First-principles data

1. low-density a-InGaZnO4 (ρ = 4.75 g/cm³), O atom (bonded to 1 In, 1 Ga and 1 Zn; 2.16 Å from the defect) at interstitial H (charge +1; as a hydroxyl; nearest metals Ga at 2.4 Å, Zn at 2.5 Å, Zn at 2.7 Å, Zn at 2.7 Å and Zn at 3.2 Å): HSE06 on r2SCAN geometries (remark: such values missed their lab check; a learned potential made the glass; the sign means little, as η is near 1) quadrupole coupling C_Q of ¹⁷O 2.98 MHz